r2SCAN with HSE06 band edges predicts that Y on Ca's site in rock-salt CaO (Fm-3m) (remark: further charges may be stable) has a charge-state transition level (+/0) referenced to the VBM of 5.27 eV and a charge-state transition level (+/0) under the CBM of 0.04 eV.

HSE06 on a learned potential's paths gives migration of the Sn vacancy in SnGeTe$_{2}$ (R3m) (ion charge: 2, path: the easiest) a diffusion barrier of 0.61 eV.

r2SCAN on a learned potential's paths predicts that migration of the Cu vacancy in Cu$_{2}$CdSiSe$_{2}$S$_{2}$ (C2) (ion charge: 1, path: the easiest that leads in all three directions) has an energy barrier for 3D migration of 0.91 eV.

r2SCAN with HSE06 band edges predicts that S substituting for N (SN) in Mg$_{2}$TaN$_{3}$ (C2/m) (Wyckoff position 8j (0.25, 0.17, 0.27), chemical potential limit giving the lowest defect formation energy) has a formation energy in the +1 charge state with the Fermi level at the valence band maximum of 0.57 eV and a formation energy in the 0 charge state with the Fermi level at the valence band maximum of 2.70 eV.